Task: estimate the BEEF-vdW + harmonic transition-state theory on rescaled rev-vdW-DF2 geometries and vibrations result for H migration at Ru(10-11) (toward the bulk) (H coverage 15.1 nm⁻² (10 atoms/cell), the most weakly held adatom going from its lowest-energy surface site to its lowest-energy site at depth ≤2.15 Å, the rest remaining adsorbed, no tunneling) (remark: not checked against measurements; the saddle leads to a state with another adatom moved).
Answer: decadic logarithm of the 200 °C rate coefficient in s⁻¹ -0.7, decadic logarithm of the 300 °C rate coefficient in s⁻¹ 1.7 and decadic logarithm of the 400 °C rate coefficient in s⁻¹ 3.4

Q: What does B3LYP-D4/C-PCM give for the first transition state in the aqueous cleavage of the Si-Br bond of Si(SiH3)3-Br (a cluster model of silicon after a halogen's etch) by acid hydrolysis with H3O⁺ (2 further explicit waters, etchant at 1 mol/L, associative path; at this point: Si-O forms)?
A: The length of the Si–Br bond to the leaving group is 2.328 Å and the unsigned wavenumber of the imaginary mode is 84 cm^-1.

Q: What does harmonic transition-state theory on RPBE//rev-vdW-DF2 give for the reaction Al(CH3)3* → Al(CH3)2* + CH3* on Al-terminated γ-TiAl(110) precovered with 4.4 N(CH3)2 per nm² (1.37 nm² cell) (remark: the layer rearranges into a higher form than its reference, and a lower one may exist; the saddle has no imaginary mode on a rigid slab)?
A: The log₁₀(k_−1/s⁻¹), reverse step, per site with θ = 1 for each reacting adsorbate, T = 300 °C is 0.8.

Q: What does LAK on r2SCAN geometries give for a Zn atom (bonded to 4 O; 3.79 Å from the defect) at an O vacancy holding two H (charge +2; as one H on metal and a hydroxyl; the missing O was bonded to 2 In and 1 Zn; nearest metals In at 1.8 Å, Zn at 2.5 Å, Zn at 2.7 Å, In at 2.8 Å and Zn at 3.2 Å) in amorphous indium gallium zinc oxide with an atomic ratio of In:Ga:Zn = 2:1:2 (remark: such values missed their lab check; a learned potential made the glass; the structure isn't a minimum in HSE06; includes a lasting rearrangement of the glass)?
A: The C_Q(⁶⁷Zn) is 26.9 MHz.

Q: What does r2SCAN on r2SCAN+rVV10 geometries give for reacted BCl3 (split into BCl2 (on O) and Cl (on Al)) on (0001) face of alpha-phase Al2O3, hydroxylated to 5.1 terminally bound and 5.1 bridge-bonded OH per nm² (0.73 nm⁻² coverage) (remark: other products may be lower)?
A: The E_vac(with adsorbate) − E_vac(without adsorbate) is 0.45 eV.

Q: What does PBEsol ΔSCF on r2SCAN+rVV10 geometries give for a surface O atom (bonded to Si, and to Si of the adsorbate; 0.3 Å below the adsorbate-free surface's top heavy atom) beside the adsorbed product of the step O-Si(OEt)3* + O3 → O-Si(OEt)2(OCHMe-OOOH)* (earlier: Si(OEt)4 binds at O-H and loses OEt as EtOH) on hydroxylated α-cristobalite SiO2(101) (single silanols, 4.9 OH/nm²) (0.61 nm⁻² coverage) (remark: its lab check passed, but had no case like this; the product may have lower forms)?
A: The binding energy Eb of the oxygen 1s level with respect to the vacuum level of the surface without adsorbates (calibrated to one measured line) is 538.20 eV and the O 1s CLS relative to the substrate component is 0.26 eV.

Task: estimate the r2SCAN+rVV10 result for the etch step Cl2(g) → Cl (on a further Si) + Cl (on the site's own Si and its neighbour Si), with the surface's Si-Si and Si-Si parted (the first reaction of Cl2 near the Si-Si back bond of (*Si)(*SiH)2SiCl) on Si(110), with one H on each top Si atom (1.25 nm² cell) (remark: so low a frequency is only rough).
Answer: lower bound on the wavenumber of the unstable (imaginary) mode at the TS 111 cm^-1

Task: estimate the G0W0@ωB97X-D3(BJ)//ωB97X-D3(BJ) result for gaseous triazole (name: 1,2,4-triazole).
Answer: ionization energy of occupied level 7, counted from the highest, degenerate levels grouped 16.3 eV and ionization energy of occupied level 8, counted from the highest, degenerate levels grouped 19.1 eV